First-principles data

At the DFT-r2SCAN level, ErMn2 (space group P6_3/mmc, #194) shows an interband contribution to ε2 at 3 eV of 11 and an interband contribution to ε2 at 5 eV of 6.1.